At the r²SCAN level, AuCuSn2 (space group P-3m1) shows an average DOS within approximately ±0.2 eV of the Fermi level of 0.307 states/eV per atom, a Fermi velocity averaged over the Fermi surface of 11.83 10⁵ m/s, a Hill shear modulus of 32.11 GPa, a Young's modulus (Voigt–Reuss–Hill average) of 86.03 GPa, an elastic constant C11 of 121.0 GPa and an elastic constant C12 of 79.26 GPa.
At the r²SCAN level, C15 ZrV₂ shows an average DOS within approximately ±0.2 eV of the Fermi level of 2.046 states/eV per atom, a directionally averaged bare plasma frequency of 4.176 eV and a direction-averaged ρλ of 6.864 10⁻¹⁶ Ω m².
According to r²SCAN, trigonal HfWNbC₃ (space group P3m1, No. 156) has an average DOS within approximately ±0.2 eV of the Fermi level of 0.338 states/eV per atom.
At the revPBE level, CdI2-type palladium ditelluride (at p = 2 GPa) shows an average DOS within approximately ±0.2 eV of the Fermi level of 0.507 states/eV per atom and a Fermi velocity averaged over the Fermi surface of 6.499 10⁵ m/s.
According to GGA-PBEsol, sudburyite (PdSb) (space group P63/mmc) (+3% biaxial strain in the (0001) plane, other dimensions held) has an average DOS within approximately ±0.2 eV of the Fermi level of 0.507 states/eV per atom, a Fermi velocity averaged over the Fermi surface of 7.515 10⁵ m/s, a directionally averaged bare plasma frequency of 6.580 eV, a free-carrier plasma energy in the ab plane of 6.720 eV, a c-axis Drude plasma frequency of 6.291 eV and a direction-averaged ρλ of 10.08 10⁻¹⁶ Ω m².
According to r²SCAN, B1 titanium carbide (biaxial ε∥ = +1.6%, (110) plane) has an average DOS within approximately ±0.2 eV of the Fermi level of 0.132 states/eV per atom, a directionally averaged bare plasma frequency of 3.801 eV, a direction-averaged ρλ of 23.41 10⁻¹⁶ Ω m², an E_strained − E_unstrained of 8.936 meV atom⁻¹ and an average in-plane stress (tensile positive) of 8.688 GPa.
At the DFT-LDA level, NbWCN (space group P3m1) shows an average DOS within approximately ±0.2 eV of the Fermi level of 0.144 states/eV per atom.
At the GGA-PBEsol level, cubic LaTl (space group Pm3̄m, No. 221) (at the lattice parameters of CaTl) shows an average DOS within approximately ±0.2 eV of the Fermi level of 0.964 states/eV per atom and a Fermi velocity averaged over the Fermi surface of 2.700 10⁵ m/s.
According to GGA-PBE, alpha-gallium (+0.5% uniaxial deformation along [100]) has an average DOS within approximately ±0.2 eV of the Fermi level of 0.221 states/eV per atom, a Fermi velocity averaged over the Fermi surface of 7.890 10⁵ m/s, an E_strained − E_unstrained of 0.104 meV atom⁻¹ and a stress along the uniaxial loading direction (positive for tension) of 0.350 GPa.
At the GGA-PBEsol level, TiMo3 (space group P4/mmm) shows an average DOS within approximately ±0.2 eV of the Fermi level of 0.684 states/eV per atom, a Fermi velocity averaged over the Fermi surface of 5.916 10⁵ m/s, a Hill shear modulus of 94.15 GPa, a Young's modulus (Voigt–Reuss–Hill average) of 248.6 GPa, an elastic constant C11 of 404.5 GPa and an elastic constant C12 of 156.4 GPa.
At the WC level, cubic TiAu₂Al (space group Fm3̄m, No. 225) (at the lattice parameters of ScAu₂Al) shows an average DOS within approximately ±0.2 eV of the Fermi level of 0.611 states/eV per atom.
According to GGA-PBEsol, tetragonal vanadium trialuminide (VAl₃) (space group I4/mmm, No. 139) (at the lattice parameters of AgAl₃) (remark: doubtful) has an average DOS within approximately ±0.2 eV of the Fermi level of 0.309 states/eV per atom.
According to GGA-PBEsol, B2 cobalt aluminide (space group Pm3̄m, No. 221) (+2.25% uniaxial deformation along [110]) has an average DOS within approximately ±0.2 eV of the Fermi level of 0.424 states/eV per atom, a directionally averaged bare plasma frequency of 4.003 eV, a direction-averaged ρλ of 17.10 10⁻¹⁶ Ω m², an E_strained − E_unstrained of 5.678 meV atom⁻¹ and a stress along the uniaxial loading direction (positive for tension) of 7.042 GPa.
At the GGA-PBEsol level, cubic chromium (Cr) (space group Im3̄m, No. 229) (at p = 6 GPa) shows an average DOS within approximately ±0.2 eV of the Fermi level of 0.675 states/eV per atom, a Fermi velocity averaged over the Fermi surface of 5.496 10⁵ m/s, a Hill shear modulus of 136.8 GPa, a Young's modulus (Voigt–Reuss–Hill average) of 357.7 GPa, an elastic constant C11 of 568.6 GPa and an elastic constant C12 of 180.7 GPa. Experimentally, Cr (Im-3m) at ambient pressure has a Young's modulus of 279 GPa (293 K) and a C12 of 66 GPa (single crystal). Experimentally, Cr (bcc, Im-3m) at ambient pressure has a C11 of 350 GPa. Experimentally, Cr (cubic, Im-3m) at ambient pressure has a shear modulus of 114.72 GPa (298 K).
According to AM05, hcp Re (space group P63/mmc) (+2.4% biaxial strain in the (0001) plane) has an average DOS within approximately ±0.2 eV of the Fermi level of 0.909 states/eV per atom, a directionally averaged bare plasma frequency of 7.217 eV, a free-carrier plasma energy in the ab plane of 6.652 eV, a c-axis Drude plasma frequency of 8.232 eV, a direction-averaged ρλ of 5.934 10⁻¹⁶ Ω m² and a resistivity–mean free path product in the basal plane of 6.745 10⁻¹⁶ Ω m².
According to DFT-LDA, rhombohedral nickel monoaluminide (NiAl) (space group R3̄m, No. 166) has an average DOS within approximately ±0.2 eV of the Fermi level of 0.665 states/eV per atom.
According to GGA-PBEsol, hexagonal IrCu (space group P6̄m2, No. 187) has an average DOS within approximately ±0.2 eV of the Fermi level of 1.196 states/eV per atom, a Fermi velocity averaged over the Fermi surface of 2.999 10⁵ m/s, a Hill shear modulus of 96.29 GPa, a Young's modulus (Voigt–Reuss–Hill average) of 257.9 GPa, an elastic constant C11 of 468.7 GPa and an elastic constant C12 of 226.5 GPa.
At the r²SCAN level, palladium (Pd) shows an average DOS within approximately ±0.2 eV of the Fermi level of 2.044 states/eV per atom, a Fermi velocity averaged over the Fermi surface of 2.924 10⁵ m/s, a directionally averaged bare plasma frequency of 7.288 eV and a direction-averaged ρλ of 4.483 10⁻¹⁶ Ω m². In experiments on it, the plasma energy is 6.5 eV (crystalline, Drude range up to 0.16 eV, damping 0.16 eV, optical).
According to r²SCAN, CsCl-type CaCd has an average DOS within approximately ±0.2 eV of the Fermi level of 0.599 states/eV per atom, a Fermi velocity averaged over the Fermi surface of 7.876 10⁵ m/s, a Hill shear modulus of 21.14 GPa, a Young's modulus (Voigt–Reuss–Hill average) of 52.71 GPa, an elastic constant C11 of 49.67 GPa and an elastic constant C12 of 27.26 GPa.
At the GGA-PBEsol level, CrB-type niobium monoboride (+3.38% shear, axes [010] and [001]) shows an average DOS within approximately ±0.2 eV of the Fermi level of 0.237 states/eV per atom, a Fermi velocity averaged over the Fermi surface of 5.891 10⁵ m/s, a directionally averaged bare plasma frequency of 4.857 eV, a direction-averaged ρλ of 14.03 10⁻¹⁶ Ω m², an E_strained − E_unstrained of 7.946 meV atom⁻¹ and a shear stress of 6.742 GPa.
According to rev-vdW-DF2, NaCl-type yttrium monosulfide (biaxial ε∥ = -0.8%, (001) plane) has an average DOS within approximately ±0.2 eV of the Fermi level of 0.438 states/eV per atom, a Fermi velocity averaged over the Fermi surface of 8.970 10⁵ m/s, an E_strained − E_unstrained of 2.287 meV atom⁻¹ and an average in-plane stress (tensile positive) of -2.279 GPa.
At the GGA-PBE level, VMoC (space group I-4m2) shows an average DOS within approximately ±0.2 eV of the Fermi level of 0.707 states/eV per atom.
According to LDA (VWN), niobium (Nb) (at p = 4 GPa) has an average DOS within approximately ±0.2 eV of the Fermi level of 1.502 states/eV per atom and a Fermi velocity averaged over the Fermi surface of 5.708 10⁵ m/s.
According to GGA-PBEsol, LuRu2Si2 (space group I4/mmm) has an average DOS within approximately ±0.2 eV of the Fermi level of 0.506 states/eV per atom, a directionally averaged bare plasma frequency of 4.729 eV, a free-carrier plasma energy in the ab plane of 4.314 eV, a c-axis Drude plasma frequency of 5.464 eV, a direction-averaged ρλ of 12.58 10⁻¹⁶ Ω m² and a resistivity–mean free path product in the basal plane of 15.01 10⁻¹⁶ Ω m².
According to MS2, HfCu2In (space group Fm-3m) has an average DOS within approximately ±0.2 eV of the Fermi level of 0.309 states/eV per atom and a Fermi velocity averaged over the Fermi surface of 7.601 10⁵ m/s.
At the r²SCAN level, C15 HfNi₂ shows an average DOS within approximately ±0.2 eV of the Fermi level of 0.562 states/eV per atom.
According to DFT-LDA, trigonal Ag₂H (space group P3̄m1, No. 164) has an average DOS within approximately ±0.2 eV of the Fermi level of 0.138 states/eV per atom.
According to GGA-PBEsol, silver (Ag) has an average DOS within approximately ±0.2 eV of the Fermi level of 0.263 states/eV per atom, a Fermi velocity averaged over the Fermi surface of 14.16 10⁵ m/s, a directionally averaged bare plasma frequency of 9.208 eV and a direction-averaged ρλ of 8.337 10⁻¹⁶ Ω m². Experimentally, it has a plasma energy of 9 eV.
According to GGA-PBEsol, hexagonal ZnPt (space group P6̄m2, No. 187) has an average DOS within approximately ±0.2 eV of the Fermi level of 0.500 states/eV per atom, a Fermi velocity averaged over the Fermi surface of 7.119 10⁵ m/s, a directionally averaged bare plasma frequency of 7.729 eV, a free-carrier plasma energy in the ab plane of 7.081 eV, a c-axis Drude plasma frequency of 8.883 eV and a direction-averaged ρλ of 7.385 10⁻¹⁶ Ω m².
At the GGA-PBE level, tetragonal Zr₂Ni (space group I4/mcm, No. 140) (at p = 3 GPa) shows an average DOS within approximately ±0.2 eV of the Fermi level of 1.055 states/eV per atom.
At the vdW-DF2 level, NiAl3 (space group P-6m2) shows an average DOS within approximately ±0.2 eV of the Fermi level of 0.447 states/eV per atom.
According to GGA-PBE, cubic Zr₄CN₃ (space group Pm3̄m, No. 221) has an average DOS within approximately ±0.2 eV of the Fermi level of 0.300 states/eV per atom.